With DFT (r2SCAN), we obtain for a Ca-for-Mg substitution (CaMg) in ordered Mg0.5Zn0.5O (#26) (ordered phase of the alloy) a d_min(Ca–O), q = +1 of 2.19 Å, a displacement of Ca from the lattice site in charge state +1 of 0.07 Å, a d_min(Ca–O), q = 0 of 2.20 Å and a displacement of Ca from the lattice site in charge state 0 of 0.04 Å.